{"compound": "an O vacancy with added H near the interface of amorphous HfO2 on amorphous In3GaZn2O8", "system": "0.8 Å into the amorphous HfO2 from interface 1", "method": "r2SCAN", "remark": "one site in one model; the defect moves or rebonds away from this site; a lower structure may be missing; the passivant doesn't stay bonded at the defect; not checked against measurements", "ΔE of the passivation reaction with H2 molecules as reference, E_F = midgap of a-In3GaZn2O8 (ΔE < 0 exothermic) [eV]": -0.69}